DFT results

beta-Ga$_{2}$O$_{3}$, $\mathrm{Mg_{Ga}}$-$\mathrm{Ga_{i}}$, charge +1, spin 1/2, on the Ga site with 6 O at a mean 2.00 Å, about C1 symmetry, nucleus: O with 2 Ga at 1.82 Å and 1 Mg at 2.05 Å, 2.92 Å from the atom with the most spin
functional: HSE06
remark: this charge is never the stable one
¹⁷O Fermi contact term: -78.5 MHz
A$_{dip}$(¹⁷O) (A∥ = A$_{iso}$ + 2A_dip): -14.4 MHz
¹⁷O C$_{Q}$: 4.84 MHz
asymmetry parameter η: 0.41
local spin population from Voronoi analysis: 0.092 electrons
s-orbital spin population in the atom's PAW sphere: 0.009 electrons

ZrSiO$_{4}$ [I4$_{1}$/amd, no. 141], $\mathrm{La_{Zr}}$-$\mathrm{V_{O}}$, charge -2, spin 1/2, about Cs symmetry, nucleus: O with 1 Si at 1.69 Å and 2 Zr at 2.11 to 2.32 Å, 2.32 Å from the atom with the most spin
functional: r2SCAN on HSE06 geometries
remark: in a test radical the isotropic part was over 25% off the all-electron value
¹⁷O Fermi contact term: 9.68 MHz
A$_{dip}$(¹⁷O) (A∥ = A$_{iso}$ + 2A_dip): 0.78 MHz

rutile SnO2 [P42/mnm], F on O's site next to N on O's site, charge +1, spin 1/2, about C2v symmetry, nucleus: O with 3 Sn at 2.05 to 2.07 Å, 3.43 Å from the atom with the most spin, mean of 2 alike
functional: HSE06
¹⁷O Fermi contact term: 0.13 MHz
A$_{dip}$(¹⁷O) (A∥ = A$_{iso}$ + 2A_dip): -0.80 MHz
¹⁷O C$_{Q}$: 6.50 MHz
asymmetry parameter η: 0.15
local spin population from Voronoi analysis: 0.003 electrons
spin-up minus spin-down p occupation in the atom's PAW sphere: 0.003 electrons

ZrHfO$_{4}$ [Pc, no. 7], $\mathrm{Ga_{Hf}}$-$\mathrm{Ta_{Hf}}$, polar orthorhombic phase, Hf and Zr in alternate (001) planes, charge -1, spin 1/2, about C1 symmetry, nucleus: O with 1 Ta at 2.04 Å, 1 Zr at 2.13 Å and 1 Hf at 2.15 Å, 2.04 Å from the atom with the most spin
functional: DD-PBE0 on HSE06 geometries
¹⁷O Fermi contact term: 3.97 MHz
A$_{dip}$(¹⁷O) (A∥ = A$_{iso}$ + 2A_dip): -3.60 MHz
¹⁷O C$_{Q}$: 2.51 MHz
local spin population from Voronoi analysis: 0.043 electrons